Simulation summary

Task: estimate the transition-state theory on optB88-vdW//r²SCAN+rVV10 result for the reaction [C2H2N3]* + MoO2Cl2 → Cl* + [C2H2N3]MoO2Cl* at a full inhibitor layer of 1,2,4-triazole (bound by triazole → C2H2N3* + ½ H2; 5.6 per nm²), less one molecule per cell, on clean TiN(100) surface (lateral cell area 1.78 nm², under 10 Pa of gas) (remark: not checked against measurements; in the adsorbed product the ligand only bridges to the surface; with estimated vibrations).
Answer: log10 of the backward rate constant (s⁻¹) at 400 °C -0.5